DD-r2SCAN run on beta-gallium sesquioxide [C2/m], defect pair of oxygen-site nitrogen and a vacancy on the gallium sublattice, 4 O around the Ga site (mean 1.84 Å) and 3 Ga around the O site (mean 1.87 Å), M = 0 μ_B for charge -2, 1 μ_B for charge -3 (remark: one charge is never the lowest (negative U); a lower electronic state was found; the pair isn't bound at some charges; the host also self-traps holes; such values missed their lab check) finished: vertical transition energy for radiative hole capture, initial charge state -3 = 1.14 eV
HISS run on monoclinic hafnium(IV) oxide, iron interstitial, total spin moment of 3 μB in the +3 charge state and 4 μB in the +2 charge state (remark: a lower electronic state was found; such values missed their lab check) finished: Eem^vert (e⁻ capture, initial q = +3) = 2.92 eV, vertical photoionization energy for electron emission from charge state +2 = 5.90 eV